Compound; System; Functional; Remark; Shortest F(adsorbate)–Co(surface) bond length [Å]; d_max(F–Co) to the surface [Å]; Height relative to the topmost heavy atom of the surface before adsorption [Å]
clean Co(0001) surface; F atom (bonded to 3 Co of the surface) of the adsorbed product of the step MoF6 → MoF5* + F*, coverage 1.19 per nm²; r2SCAN+rVV10; the product may have lower forms; 2.00; 2.03; 1.5